First-principles data

Compound	Symmetry	Case	Method	Remark	Defect formation enthalpy ΔHf [eV]
ordered In₀.₂Al₀.₈	I4/mmm	neutral interstitial In, 25-atom cell, In-rich	PBE	-	1.94
MnPt₂Ni₉	P2/m	neutral vacancy on the Pt sublattice, 24-atom cell, from the pure elements	PBE	doubtful: it includes the strain energy of another functional's geometry	1.44
wolframite-type scandium tantalate	P2/c	neutral vacancy on the O sublattice (next to 2 Sc and 1 Ta), 24-atom cell, from the pure elements	PBEsol	-	6.78
GaAlPSb	R3m	neutral vacancy on the Ga sublattice, under -2.25% of biaxial strain in the (0001) plane (on the ordered crystal's own axes), 28-atom cell, from the pure elements	PBEsol	-	2.13
4H-Ge	P63/mmc	neutral Li interstitial, 32-atom cell, from the pure elements	PBEsol	doubtful: it includes the strain energy of another functional's geometry	-0.10
CdZn2O3	P3m1	neutral O vacancy (site 4 of 6), 36-atom cell, from the pure elements	PBE	-	3.18
MgCdSnSiO₆	R3	neutral Cd antisite on the Sn site, 70-atom cell, from the pure elements	PBEsol	-	4.69
W₃MoSe₄Te₄	P3m1	neutral W antisite on the Te site (site 1 of 4), 36-atom cell, from the pure elements	rev-vdW-DF2	-	4.15